- Ga5P4Sb (R3m, rhombohedral): PET-MAD-S 1.6 (machine-learned potential) mean atomic volume 22 Å³ per atom
- Mn7Pd (Im-3m, cubic): HSEsol lowest optical phonon frequency at Γ (imaginary shown as negative) -39.09 cm⁻¹
- Be2CdHgTe4 (I-4, tetragonal): DFT-r2SCAN harmonic mean of the directional hole effective masses 0.325 m_0
- In7N2P4As (R3m, rhombohedral): DFT-r2SCAN (remark: without LO-TO splitting) ω_max(Γ) 516 cm⁻¹
- aluminum antimonate (AlSbO4) (Cmmm, orthorhombic): DFT-r2SCAN highest Gamma-point phonon wavenumber of the calculated cell 814.7 cm⁻¹
- In3AlSb4 (P-4m2): r²SCAN+D4+SOC mean atomic volume 33 Å³ per atom
- GeSi2 (C2/m, monoclinic): DFT-HSE06 (remark: doubtful: it includes the strain energy of another functional's geometry) formation energy per atom 0.0 eV atom⁻¹
- YClBr2 (C2/m), +0.75% biaxial strain in the (001) plane: DFT-r2SCAN calculated band gap 4.5 eV